Computed values

Compound & Symmetry & Case & Theory & Remark & Result & experiment \\
\hline
monoclinic In$_5$Pt$_{11}$ & P2/m & neutral missing Pt atom (site 1 of 7), 32-atom host supercell & r²SCAN & - & mean density of states in a window of roughly ±0.4 eV centred on E$_F$ 0.409 states/eV per atom & - \\
cubic tungsten dioxide(111) surface & Fm$\bar{3}$m & thickness t = 14.1 Å & vdW-DF3-opt2 & - & mean density of states in a window of roughly ±0.2 eV centred on E$_F$ 1.338 states/eV per atom & - \\
Ga5PAs4 & I-4m2 & (100) surface, 7.9 Å film & HSE06 & - & computed direct gap E$_g$,dir 1.951 eV & bulk GaP0.2As0.8 (alloy, F-43m): band gap 1.65 eV (300 K, direct, electroreflectance) \\
monoclinic terbium niobate & - & - & GGA-PBEsol & - & unit cell dimension a 7.003 Å; b lattice parameter 10.96 Å; lattice constant c 5.062 Å; crystallographic density D$_x$ 7.146 g/cm^3; mean NN distance 1.958 Å; β (conventional cell) 130.9 degrees & - \\
orthorhombic As$_2$B$_2$GaSb(100) surface & Imm2 & thickness t = 3.5 Å & PET-MAD-S 1.6 (machine-learned potential) & - & E$_{surf}$ 0.66 J/m² & - \\
D022 vanadium trialuminide & - & substitutional Ir on the vanadium site, site fraction 1/9 & vdW-DF-cx & doubtful: it includes the strain energy of another functional's geometry & energy of substitution -0.26 eV & - \\
YRh7 & Fm-3m & neutral Y vacancy, 32-atom cell, Y-rich & r²SCAN & - & formation energy 3.44 eV & - \\
orthorhombic AsFe$_2$NSr & Cmcm & substitutional P on the As site, site fraction 1/6 & HSE06 & doubtful: it includes the strain energy of another functional's geometry & energy of substitution -18.68 eV & - \\
LaFe2Si & R-3m & (11-20) surface, 4.0 Å film & GGA-PBEsol & - & work function φ 3.80 eV & - \\
Pt5PdCo2Ni4 & Imm2 & - & r²SCAN & - & magnetic moment 0.85 μB/atom & - \\
Ca3Y & P4/nmm & neutral Y vacancy, 32-atom cell, Ca-rich & HSE06 & doubtful: it includes the strain energy of another functional's geometry & formation energy 2.02 eV & - \\
HfTiGa2 & P4/mmm & Sc substituting for Hf, 1 in 8 & GGA-PBEsol & - & mean density of states in a window of roughly ±0.4 eV centred on E$_F$ 0.701 states/eV per atom & - \\
tetragonal ordered Cs$_{0.5}$Li$_{0.5}$Cl & P4/nmm & substitutional Se on the Cl site (6-fold site), site fraction 1/16 & SevenNet-l3i5 (machine-learned potential) & - & energy of substitution 2.86 eV & - \\
monoclinic Au$_6$Pd$_5$ & C2/m & - & GGA-PBEsol & - & mean density of states in a window of roughly ±0.4 eV centred on E$_F$ 0.810 states/eV per atom & - \\
orthorhombic MoSSe & Pmma & neutral missing Se atom, 24-atom supercell, elemental reference states & PET-MAD-S 1.6+D3(BJ) (machine-learned potential) & - & formation energy 2.89 eV & - \\
tetragonal Al$_2$FeGa$_4$Y$_2$ & I4/mmm & - & r²SCAN & - & average volume per atom 18.1 Å^3/atom & - \\
rhombohedral Co$_3$Cu$_2$(10$\bar{1}$1) surface & R$\bar{3}$m & thickness t = 6.4 Å & optB88-vdW & - & work function φ 4.59 eV & - \\
orthorhombic C$_3$NbSi$_2$ & Imm2 & - & HSEsol & - & mean density of states in a window of roughly ±0.2 eV centred on E$_F$ 0.299 states/eV per atom & - \\
orthorhombic CuGeZr & Pnma & substitutional Hf on the Zr site, site fraction 1/8 & r²SCAN+SOC & - & mean density of states in a window of roughly ±0.4 eV centred on E$_F$ 0.404 states/eV per atom & - \\
triclinic B$_2$S$_5$Sr$_2$ & P1 & substitutional Sb on the S site (site 5 of 5), site fraction 1/20 & HSE06 & - & computed largest spacing between adjacent energy levels near the Fermi level 1.611 eV; computed energy of the lowest unoccupied state relative to the highest occupied state 1.611 eV; net μ$_{spin}$ per cell 1 μ_B; highest spin moment of any atom 0.195 μ_B & - \\
V10Mn & C2/m & (100) surface, 6.9 Å film & GGA-PBEsol & - & work function φ 3.94 eV & - \\
rhombohedral ordered CdS$_{0.5}$Se$_{0.5}$ & R3m & - & HSE06 & - & computed largest spacing between adjacent energy levels near the Fermi level 1.562 eV; computed energy of the lowest unoccupied state relative to the highest occupied state 1.562 eV & - \\
tetragonal BiLaPd$_6$ & P4/mmm & substitutional Au on the Pd site (next to 4 La and 8 Pd), site fraction 1/24 & HSE06 & - & energy of substitution 0.44 eV & - \\
Fe1 Ru1 Te4 & P2/m & neutral Ru monovacancy (VRu), 24-atom host supercell & r²SCAN & - & average outward displacement of the defect's nearest neighbors 0.023 Å; largest atomic shift in the host crystal 0.057 Å & - \\